DFT results

Task: estimate the rev-vdW-DF2 result for the band of the bend of OH bonded to Al and Si (one mode per cell) at the reacting site after the step O-SiMe3* + AlMe2(OiPr) → O-AlMe(OiPr)* + SiMe4 (earlier: SiMe3(NMe2) binds at O-H and loses NMe2 as HNMe2) on OH-terminated α-cristobalite SiO2(101) with 4.9 single Si-OH groups per nm² (cell area 1.6 nm²) (remark: such values missed their lab check in r2SCAN+rVV10; the product may have lower forms).
Answer: harmonic wavenumber 1119 cm⁻¹